Calculations on SrLi2Te2 (strontium lithium telluride) in I4/mmm, No. 139 with PET-OMAD-S (machine-learned potential) yield a Voigt–Reuss–Hill shear modulus of 13.21 GPa, a polycrystalline Young's modulus (Hill) of 34.89 GPa, a c11 of 68.08 GPa, a c12 of 10.94 GPa, a c13 of 16.62 GPa and a c33 of 68.46 GPa.
Calculations on SrSiAsP in I2_12_12_1, No. 24 with PET-OMat-S (machine-learned potential) yield a Voigt–Reuss–Hill shear modulus of 21.12 GPa, a polycrystalline Young's modulus (Hill) of 55.35 GPa, a highest Γ-point phonon frequency of the simulation cell of 453.2 1/cm, a formation energy referenced to the I-42d phases of SrSiAs2 and SrSiP2 of 7.500 meV per atom, a VRH Poisson's ratio of 0.310 and a longitudinal acoustic velocity (polycrystalline average) of 4.531 km s⁻¹.